Task: estimate the GGA-PBE result for Ta3SbS10 (space group P4mm).
Answer: volume per atom 38.8 Å³ per atom